{"compound": "C34H32N2O4", "space_group": "P-1", "method": "r2SCAN+rVV10", "ΔHf [eV per atom]": -0.17}
{"compound": "GaRuLa3", "space_group": "Pnma, #62", "method": "r²SCAN", "ΔHf [eV per atom]": -0.48}
{"compound": "hafnium monosilicide", "space_group": "Cmcm, #63", "experiment": "HfSi (Pnma): formation enthalpy = -34 kcal/mol (298 K, listed as formation energy)", "method": "r²SCAN", "ΔHf [eV per atom]": -0.85}
{"compound": "V6RhIr", "space_group": "Pm-3", "method": "r²SCAN", "ΔHf [eV per atom]": -0.46}
{"compound": "Ca8Ir2Ga", "space_group": "C2/m", "method": "r²SCAN", "ΔHf [eV per atom]": -0.28}
{"compound": "Ga3AgPd4Ca2", "space_group": "P-4m2, #115", "method": "r²SCAN", "ΔHf [eV per atom]": -0.67}
{"compound": "RbTl2CuCl5", "space_group": "I422", "method": "r2SCAN+U+rVV10", "ΔHf [eV per atom]": -1.27}
{"compound": "VCr3Na4O8", "space_group": "R-3m, #166", "method": "r2SCAN+U", "ΔHf [eV per atom]": -2.29}